DFT results

L12 ScRh₃, (311)-oriented surface, thickness t = 3.5 Å | HSE06 (remark: doubtful: it includes the strain energy of another functional's geometry) | surface formation energy 2.3 J/m^2
Ag₃SbTe₄ (C2/m, no. 12), neutral tellurium vacancy (next to 5 Ag and 1 Sb), supercell size: 24 atoms, reference: pure elements | PBEsol | formation enthalpy 1.1 eV
Mg₇YZn₅ (Cm, no. 8) | r2SCAN | density of states within about 0.4 eV of the Fermi energy 0.299 states/eV per atom
TlHBr2 (I4/mcm), (100) surface, 11.0 Å film | TASK | EA 2.0 eV
Ir₈Cu (I4/mmm, no. 139), (100)-oriented surface, thickness t = 4.0 Å | r2SCAN+SOC | calculated bandgap energy 0.0 eV
Ba6Au3Sb2As (Immm) | HSE06 | compression modulus 34 GPa
AgCd₂AlO₄ (I4̄2m, no. 121) | HSE06 | average volume per atom 14 Å3/atom
HgGeTe (P3m1), neutral Ge vacancy, 27-atom cell | r2SCAN-L | density of states within about 0.4 eV of the Fermi energy 0.284 states/eV per atom